4-formula-unit SrTiO3 perovskite supercell with 3 Ba substituted for Sr, lowest arrangement found, (001) film at +1% biaxial strain, space group Pmm2 | HSE06 on r2SCAN+rVV10 geometries (remark: not checked against measurements; for one orientation of the dopants) | calculated bandgap energy: 3.67 eV
Pca2₁ Hf0.5Zr0.5O2 with 6.25% Ba on cation sites, compensated by vacancies on 3.12% of O sites, (001) thin film under -2% biaxial strain, one quasirandom Hf15Zr15Ba2O62 supercell | r2SCAN+rVV10 (remark: not checked against measurements) | calculated bandgap energy (counting any defect levels): 4.30 eV
antipolar Pbca ZrO2 co-doped with 6.25% Al and 3.12% Ge on the cation sublattice and charge-compensated by 1.56% vacancies on the O sublattice, 0 GPa, Zr29Al2GeO63 quasirandom supercell, single configuration | LDA (remark: not checked against measurements) | calculated bandgap energy (counting any defect levels): 3.45 eV
layered hexagonal (held flat) AlN with Cr on 4.17% of the cation sites, stress-free, one quasi-random Al46Cr2N48 cell | LDA (remark: the same calculation in HSE06 missed its lab check) | calculated bandgap energy (counting any defect levels): 0.07 eV
wurtzite GaN with Mg on 4.17% of the cation sites and Ta on 2.08% of the cation sites, stress-free, one quasi-random Ga45Mg2TaN48 cell | r2SCAN+rVV10 (remark: the same calculation in HSE06 missed its lab check) | calculated bandgap energy (counting any defect levels): 2.31 eV
perovskite CaTiO3 with 1 Sc and 1 Nb both substituting for Ti per 8 formula units, most stable of the configurations tested, unstressed, P1 space group | HSE06 on r2SCAN+rVV10 geometries (remark: not checked against measurements) | calculated bandgap energy: 3.81 eV
P42/nmc-phase ZrO2 with 6.25% Si cation substitution and uncompensated vacancies on 1.56% of the O sites, 0 GPa, Zr30Si2O63 quasirandom supercell, single configuration | HSE06 on r2SCAN+rVV10 geometries (remark: not checked against measurements) | calculated bandgap energy (counting any defect levels): 2.12 eV
GaN (wurtzite), In content 8.33% of cation sites, (0001) thin film under +3% biaxial strain, one quasirandom Ga44In4N48 supercell | HSE06 on r2SCAN+rVV10 geometries (remark: this method missed its lab check) | calculated bandgap energy (counting any defect levels): 2.56 eV
polar orthorhombic Hf0.5Zr0.5O2 (space group Pca2_1) with 12.5% of the cations replaced by Gd and 12.5% by Nb, zero stress, single Hf12Zr12Gd4Nb4O64 SQS, homogeneous polarization switching via the tetragonal phase | HSE06 on r2SCAN+rVV10 geometries (remark: 4f levels left out) | calculated bandgap energy (at the transition state): 4.69 eV
tetragonal (P42/nmc) HfO2 with Y on 3.12% of the cation sites, Gd on 3.12% of the cation sites and compensating vacancies on 1.56% of the O sites, stress-free, one quasi-random Hf30YGdO63 cell | HSE06 on r2SCAN+rVV10 geometries (remark: not checked against measurements; 4f levels left out) | calculated bandgap energy (counting any defect levels): 6.11 eV
Pca2₁ Hf0.5Zr0.5O2 with 3.12% Ca on cation sites, compensated by vacancies on 1.56% of O sites, in-plane lattice fixed to the polar phase's (111) plane at 0% biaxial strain, most stable orientation of this phase, one Zr16Hf15CaO63 special quasirandom structure | LDA (remark: not checked against measurements) | calculated bandgap energy (counting any defect levels): 3.53 eV
layered hexagonal phase of Ga0.75Sc0.25N with an aluminum cation fraction of 25%, constrained to stay flat, 0 GPa, Ga24Sc12Al12N48 quasirandom supercell, single configuration | HSE06 on r2SCAN+rVV10 geometries (remark: this method missed its lab check) | calculated bandgap energy (counting any defect levels): 3.15 eV
zinc blende GaN with Ca on 8.33% of the cation sites and Zr on 8.33% of the cation sites, stress-free, one quasi-random Ga40Ca4Zr4N48 cell | r2SCAN+rVV10 (remark: the same calculation in HSE06 missed its lab check) | calculated bandgap energy (counting any defect levels): 1.80 eV
polar orthorhombic (space group No. 29) HfO2 with Al on 6.25% of cation sites, compensating V_O on 1.56% and uncompensated V_O on 1.56% of O sites, fully relaxed at zero stress, one Hf30Al2O62 special quasirandom structure, uniform switching path that exchanges the polar and spacer layers | HSE06 on r2SCAN+rVV10 geometries | calculated bandgap energy (at the transition state): 2.29 eV
layered hexagonal (held flat) GaN with In on 33.3% of the cation sites, stress-free, one quasi-random Ga32In16N48 cell | HSE06 on r2SCAN+rVV10 geometries (remark: this method missed its lab check) | calculated bandgap energy (counting any defect levels): 1.94 eV
rutile TiO2 with 3 Ge for Ti in 8 formula units, one quasi-random cell, stress-free, space group C2/m | HSE06 on r2SCAN+rVV10 geometries (remark: not checked against measurements) | calculated bandgap energy: 3.35 eV